InB3N2P2 [P21/m]
functional: r²SCAN+D3(BJ)
mean In–neighbor distance (3 nearest neighbors): 2.086 Å